Simulation summary

compound	space group	case	experiment	functional	remark	result
Ca$_2$AlNbO$_6$	P2$_1$/c, no. 14	-	-	r²SCAN	-	heat capacity per unit mass at 300 K 0.648 J g⁻¹ K⁻¹
Zn$_2$SnGeN$_4$	Pmn2$_1$, no. 31	at 300 K	-	r²SCAN	-	50% quantile of the κ$_L$-weighted phonon frequency distribution 65 cm⁻¹; 90% quantile of the κ$_L$-weighted phonon frequency distribution 130 cm⁻¹
KHg$_2$O$_2$I	P6$_2$22, no. 180	-	-	r²SCAN+rVV10	-	rms vibrational amplitude of potassium along a single axis at T = 0 K 0.065 Å; rms vibrational amplitude of mercury along a single axis at T = 0 K 0.042 Å; rms vibrational amplitude of oxygen along a single axis at T = 0 K 0.066 Å; rms vibrational amplitude of iodine along a single axis at T = 0 K 0.051 Å
BaMgP$_2$O$_7$	P2$_1$/c, no. 14	-	-	r²SCAN	-	vibrational free energy F$_{vib}$ at T = 50 K 89 meV atom⁻¹; vibrational free energy F$_{vib}$ at T = 100 K 88 meV atom⁻¹; vibrational free energy F$_{vib}$ at T = 200 K 79 meV atom⁻¹; vibrational free energy F$_{vib}$ at T = 298 K 63 meV atom⁻¹; vibrational free energy F$_{vib}$ at T = 600 K -15 meV atom⁻¹; vibrational free energy F$_{vib}$ at T = 1000 K -170 meV atom⁻¹
hexagonal perovskite Ba$_3$ZnRu$_2$O$_9$	-	at 600 K	-	r²SCAN	-	a-axis lattice thermal conductivity of a single 100 nm grain 1.5 W m⁻¹ K⁻¹; lattice thermal conductivity along the b axis within a single 100 nm grain 1.5 W m⁻¹ K⁻¹; phonon thermal conductivity in the c direction inside one 100 nm grain 1.6 W m⁻¹ K⁻¹
Ti3Rh5	Pbam	at 600 K	-	r²SCAN	metallic, and in good metals electrons carry most of the heat; the lattice part leaves out scattering by electrons, so may be too high	lattice thermal conductivity along the a axis 2.7 W m⁻¹ K⁻¹; b-direction phonon thermal conductivity k$_{ph}$ 1.9 W m⁻¹ K⁻¹; κ$_L$,c 2.2 W m⁻¹ K⁻¹
Tl6SeI4	P4/mnc	-	-	r²SCAN+rVV10	-	average vibrational frequency of the thallium atoms 43 cm⁻¹; average vibrational frequency of the selenium atoms 110 cm⁻¹; average vibrational frequency of the iodine atoms 61 cm⁻¹
Ca$_3$Sc$_2$Si$_3$O$_{12}$ garnet	-	-	-	r²SCAN	without LO-TO splitting	maximum zone-center phonon frequency (no LO-TO splitting) 994 cm⁻¹
Cs$_6$K$_3$AlSb$_4$	P6$_3$/mmc, no. 194	-	-	r²SCAN+rVV10	-	rms vibrational amplitude of cesium in the c direction at 298 K 0.180 Å; rms displacement of Cs perpendicular to c at 298 K 0.172 Å; rms vibrational amplitude of potassium in the c direction at 298 K 0.165 Å; rms displacement of K perpendicular to c at 298 K 0.172 Å; rms vibrational amplitude of aluminum in the c direction at 298 K 0.128 Å; rms displacement of Al perpendicular to c at 298 K 0.130 Å
RuSbAs	Pmn2$_1$, no. 31	-	-	r²SCAN	-	gravimetric heat capacity at constant volume (298 K) 0.234 J g⁻¹ K⁻¹
AlN	R3m, no. 160	-	AlN (wurtzite, P63mc): zone-centre LO phonon 917 cm⁻¹ (E1, low temperature, first-order Raman scattering)	r²SCAN	-	frequency of the highest polar LO mode 915 cm⁻¹
BiInSe$_2$	C2/m, no. 12	-	-	r²SCAN with spin–orbit coupling	The undoped crystal's own electrons and holes change the coefficient by 10 μV/K or more up to 10²⁰ per cm³ at 300 K, up to 10²⁰ at 600 K and up to 10²⁰ at 900 K, and the second set's often at heavier doping and lower temperature too. Those values hang on the overlap, and on giving electrons and holes the same relaxation time. r2SCAN can close a real gap. HSE06 gives these bands no gap	Seebeck coefficient along the most conductive principal axis at 300 K without doping 61 μV/K; Seebeck coefficient along the most conductive principal axis at 600 K without doping 99 μV/K; Seebeck coefficient along the most conductive principal axis at 900 K without doping 110 μV/K; intrinsic Seebeck coefficient along the second most conductive axis at 300 K -26 μV/K; intrinsic Seebeck coefficient along the second most conductive axis at 600 K -50 μV/K; intrinsic Seebeck coefficient along the second most conductive axis at 900 K -71 μV/K
TbIrSi$_3$	I4mm, no. 107	n-type carriers	-	HSE	-	S (900 K, doping 1e+18 cm⁻³) 5 μV/K; S (900 K, doping 1e+19 cm⁻³) 5 μV/K; S (900 K, doping 1e+20 cm⁻³) 5 μV/K; S (900 K, doping 1e+21 cm⁻³) 5 μV/K
Ag2GeSeS2	Cmc21	electrons	-	r²SCAN with spin–orbit coupling	The undoped crystal's own electrons and holes change the coefficient by 10 μV/K or more up to 10¹⁸ per cm³ at 900 K, and the second set's often at heavier doping and lower temperature too. Those values hang on the gap, and on giving electrons and holes the same relaxation time. r2SCAN usually makes a gap too narrow. HSE06 gives these bands a gap of 1.45 eV	(S²σ/τ)_max at T = 300 K 1.5 ×10¹⁰ W/(m K² s); (S²σ/τ)_max at T = 600 K 4.1 ×10¹⁰ W/(m K² s); (S²σ/τ)_max at T = 900 K 7.0 ×10¹⁰ W/(m K² s)
RbLuO2	R-3m	-	-	r²SCAN	-	rms vibrational amplitude of rubidium in the c direction at 298 K 0.098 Å; rms displacement of Rb perpendicular to c at 298 K 0.101 Å; rms vibrational amplitude of lutetium in the c direction at 298 K 0.072 Å; rms displacement of Lu perpendicular to c at 298 K 0.061 Å; rms vibrational amplitude of oxygen in the c direction at 298 K 0.081 Å; rms displacement of O perpendicular to c at 298 K 0.076 Å
Ba$_3$Pd$_2$Zn$_2$	Immm, no. 71	-	-	r²SCAN	-	electrical resistivity along the a axis at 300 K 46 micro-ohm cm; b-axis resistivity at 300 K 53 micro-ohm cm; c-axis resistivity at 300 K 83 micro-ohm cm
HgSe	P63/m	-	-	r²SCAN+rVV10	may be too low, without LO-TO splitting	ω$_{max}$ 205 cm⁻¹
ThCr2Si2-type SrCo$_2$Si$_2$	I4/mmm, no. 139	-	-	r²SCAN	-	ħω_max 50 meV
Zr$_5$CuBi$_3$	P6$_3$/mcm, no. 193	-	-	PBEsol with spin–orbit coupling	-	a-axis plasma energy 1.8 eV; plasma energy along the c axis 3.9 eV
alpha-IrSn$_4$	-	at 600 K	-	r²SCAN	-	50% quantile of the κ$_L$-weighted phonon frequency distribution 32 cm⁻¹; 90% quantile of the κ$_L$-weighted phonon frequency distribution 71 cm⁻¹
LuBi$_2$O$_4$Cl	P4/mmm, no. 123	-	-	r²SCAN	-	ω$_{max}$ 604 cm⁻¹; highest long-wavelength LO phonon frequency ω$_{LO}$ 560 cm⁻¹; average phonon frequency ⟨ω⟩ 260 cm⁻¹; Debye temperature from the mean phonon frequency 499 K; maximum phonon gap 0 cm⁻¹; ZPE 48.4 meV atom⁻¹
Mg$_6$PdO$_8$	Fm$\bar{3}$m, no. 225	at 600 K	-	r²SCAN	-	median phonon MFP for thermal transport 21 nm; median group velocity v$_g$ of the heat carriers 4.7 km s⁻¹; κ-weighted median phonon relaxation time 4.2 ps
Sr$_3$CuFe$_2$O$_8$	Pmm2, no. 25	at 300 K	-	r²SCAN+U	metallic, and in good metals electrons carry most of the heat; the lattice part leaves out scattering by electrons, so may be too high	phonon thermal conductivity 2.6 W m⁻¹ K⁻¹; κ$_L$ (isotopically pure) 2.6 W m⁻¹ K⁻¹; lattice thermal conductivity including grain-boundary scattering (100 nm grains) 2.4 W m⁻¹ K⁻¹; lattice thermal diffusivity 0.91 mm²/s; C$_V$/V 2.86 MJ/(m³ K); heat-capacity-weighted anharmonic linewidth-to-frequency ratio in percent 6.8
AgB$_3$O$_5$	Pna2$_1$, no. 33	n-type carriers	-	r²SCAN with spin–orbit coupling	-	(S²σ/τ)_max at T = 300 K 3.8 ×10¹⁰ W/(m K² s); (S²σ/τ)_max at T = 600 K 9.7 ×10¹⁰ W/(m K² s); (S²σ/τ)_max at T = 900 K 16 ×10¹⁰ W/(m K² s)
NaCa$_2$IO$_6$	P2$_1$/c, no. 14	hole-type charge carriers	-	r²SCAN with spin–orbit coupling	The holes are so heavy that they may hop rather than move in bands, which the calculation assumes	S (600 K, doping 1e+18 cm⁻³) 851 μV/K; S (600 K, doping 1e+19 cm⁻³) 653 μV/K; S (600 K, doping 1e+20 cm⁻³) 454 μV/K; S (600 K, doping 1e+21 cm⁻³) 252 μV/K
Nb10Ge7	P-31m	-	-	r²SCAN	-	bulk resistivity at room temperature 86.0 micro-ohm cm
BaSr$_3$S$_4$	Cmmm, no. 65	at 600 K	-	r²SCAN+rVV10	-	phonon thermal conductivity 3.3 W m⁻¹ K⁻¹; κ$_L$ (isotopically pure) 3.3 W m⁻¹ K⁻¹; lattice thermal conductivity including grain-boundary scattering (100 nm grains) 2.1 W m⁻¹ K⁻¹; lattice thermal diffusivity 2.3 mm²/s; C$_V$/V 1.43 MJ/(m³ K); heat-capacity-weighted anharmonic linewidth-to-frequency ratio in percent 3.6
Ba$_2$WO$_3$F$_4$	Cc, no. 9	-	-	r²SCAN	-	average vibrational frequency of the barium atoms 97 cm⁻¹; average vibrational frequency of the tungsten atoms 202 cm⁻¹; average vibrational frequency of the oxygen atoms 473 cm⁻¹; average vibrational frequency of the fluorine atoms 239 cm⁻¹
Ba$_4$Bi$_3$SbO$_{12}$	C2/m, no. 12	hole-type charge carriers	-	HSE06 with spin–orbit coupling	-	S (300 K, doping 1e+18 cm⁻³) 600 μV/K; S (300 K, doping 1e+19 cm⁻³) 402 μV/K; S (300 K, doping 1e+20 cm⁻³) 212 μV/K; S (300 K, doping 1e+21 cm⁻³) 64 μV/K
BiGeF$_7$	P2$_1$, no. 4	-	-	r²SCAN	-	vibrational free energy F$_{vib}$ at T = 50 K 52 meV atom⁻¹; vibrational free energy F$_{vib}$ at T = 100 K 50 meV atom⁻¹; vibrational free energy F$_{vib}$ at T = 200 K 36 meV atom⁻¹; vibrational free energy F$_{vib}$ at T = 298 K 14 meV atom⁻¹; vibrational free energy F$_{vib}$ at T = 600 K -92 meV atom⁻¹; vibrational free energy F$_{vib}$ at T = 1000 K -289 meV atom⁻¹
NaTbSe$_2$	R$\bar{3}$m, no. 166	-	-	r²SCAN+rVV10	-	rms vibrational amplitude of sodium along a single axis at T = 0 K 0.072 Å; rms vibrational amplitude of terbium along a single axis at T = 0 K 0.036 Å; rms vibrational amplitude of selenium along a single axis at T = 0 K 0.042 Å
fluorite-type HgF$_2$	-	n-type carriers	-	HSE06 with spin–orbit coupling	-	(S²σ/τ)_max at T = 300 K 2.4 ×10¹⁰ W/(m K² s); (S²σ/τ)_max at T = 600 K 6.8 ×10¹⁰ W/(m K² s); (S²σ/τ)_max at T = 900 K 12 ×10¹⁰ W/(m K² s)